Simulation summary

PET-MAD-S 1.6 (machine-learned potential) predicts that Ga2In3AlN6 in Amm2, #38 has a ΔE_f of -0.16 eV per atom.
When HfO2 (phase not stated) is measured, the formation enthalpy is -271 kcal/mol, or -3.92 eV/atom (298 K). DFT (PBE) gives polar orthorhombic HfO2 in Pca21, #29 a ΔE_f of -3.54 eV per atom.